DFT results

Q: What does HSE06 give for a Mg-site vacancy complexed with a Li substitutional on Mg in MgO (charge -1, spin 1, about C2v symmetry, nucleus: Mg with 6 O at 2.02 to 2.20 Å, 2.2 Å from the atom with the most spin, mean of 2 alike) (remark: the isotropic part lacks core polarization)?
A: The ²⁵Mg principal hyperfine coupling constant of smallest magnitude is 1.25 MHz, the ²⁵Mg A-tensor eigenvalue ranked second by absolute value is 2.80 MHz and the magnesium-25 hyperfine interaction along the principal axis of strongest coupling is 2.81 MHz.